| Compound | Space group | Case | Functional | Remark | Result |
|---|---|---|---|---|---|
| CaFe2O4-type strontium indium oxide | - | - | r2SCAN | - | rms displacement at 298 K (O, a) 0.079 Å; rms displacement at 298 K (O, b) 0.073 Å; rms displacement at 298 K (O, c) 0.077 Å |
| SrZr(BO3)2 | R-3 | at 600 K | r2SCAN | - | frequency below which heat is carried in 100 nm grains (50%) 75 cm-1; frequency below which heat is carried in 100 nm grains (90%) 246 cm-1 |
| copper indium disulfide | R3m | - | r2SCAN+SOC | The undoped crystal's own electrons and holes change the coefficient by 10 μV/K or more up to 10²⁰ per cm³ at 300 K, up to 10²⁰ at 600 K and up to 10²¹ at 900 K, and the second set's often at heavier doping and lower temperature too. Those values, of which some even have their sign reversed, hang on the overlap, and on giving electrons and holes the same relaxation time. r2SCAN can close a real gap. HSE06 gives these bands a gap of 0.02 eV | undoped carriers of each sign (300 K) 7.4e+19 per cm³; undoped carriers of each sign (600 K) 1.4e+20 per cm³; undoped carriers of each sign (900 K) 2.1e+20 per cm³ |
| Ba2Cu7(AsO4)6 | P-1 | - | r2SCAN | - | mean on site force constant (Ba) 108 N/m; mean on site force constant (Cu) 186 N/m; mean on site force constant (As) 735 N/m; mean on site force constant (O) 256 N/m |
| NiBi2 | C2/m | - | r2SCAN+rVV10 | - | rms displacement along one axis at 298 K (Ni) 0.107 Å; rms displacement along one axis at 298 K (Bi) 0.106 Å |
| TiW3 | Fm-3m | temp. 300 K | r2SCAN | metallic, and in good metals electrons carry most of the heat; the lattice part leaves out scattering by electrons, so may be too high | electronic thermal conductivity by Wiedemann Franz at 300 K 97 W/(m K); lattice thermal conductivity 66 W/(m K); isotopically pure lattice thermal conductivity 69 W/(m K); lattice thermal conductivity in 100 nm grains 25 W/(m K); lattice thermal diffusivity 27 mm²/s; isochoric heat capacity 2.45 MJ/(m³ K); heat capacity weighted anharmonic linewidth percent of frequency 0.16 |
| Ba3CaIr2O9 | P-3m1 | - | r2SCAN | - | rms displacement along one axis at 0 K (Ba) 0.037 Å; rms displacement along one axis at 0 K (Ca) 0.042 Å; rms displacement along one axis at 0 K (Ir) 0.025 Å; rms displacement along one axis at 0 K (O) 0.060 Å |
| Cs2LiLa(BO3)2 | Pbcm | - | r2SCAN | - | vibrational free energy (50 K) 78 meV/atom; vibrational free energy (100 K) 75 meV/atom; vibrational free energy (200 K) 61 meV/atom; vibrational free energy (298 K) 40 meV/atom; vibrational free energy (600 K) -59 meV/atom; vibrational free energy (1000 K) -243 meV/atom |